{"formula": "arsenic trioxide (As2O3)", "sg": "P21", "xc": "r2SCAN+rVV10", "Bader volume averaged over As sites [Å³]": 17.2, "Bader volume averaged over O sites [Å³]": 15.1}
{"formula": "C11H13ClF3N3O4S3", "sg": "Cc", "xc": "r2SCAN+rVV10", "Bader volume averaged over F sites [Å³]": 15.7}
{"formula": "YCo6Ge6", "sg": "Immm", "xc": "DFT-r2SCAN", "Bader volume averaged over Y sites [Å³]": 13.3, "Bader volume averaged over Co sites [Å³]": 11.6, "Bader volume averaged over Ge sites [Å³]": 15.1}
{"formula": "Ni2CuGa2", "sg": "P4/mbm", "xc": "DFT-r2SCAN", "Bader volume averaged over Ni sites [Å³]": 12.2, "Bader volume averaged over Cu sites [Å³]": 13.0, "Bader volume averaged over Ga sites [Å³]": 12.2}